First-principles data

the gas-phase dissociative electron attachment e⁻ + Ge(SH)3 → Ge(SH)2⁻ + SH was studied in ωB97M-V//ωB97X-D3(BJ) (remark: not checked against measurements), where its minimum energy thermochemically required for the reaction at 0 K equals 0.39 eV.
Within B2GP-PLYP-D3(BJ)//ωB97X-D3(BJ), dissociative ionization of gas-phase SiBr<sub>3</sub> by electron impact to give SiBr<sub>2</sub>⁺ + Br + 2e⁻ (remark: not checked against measurements) is found to have a minimum energy thermochemically required for the reaction at 0 K of 11.35 eV.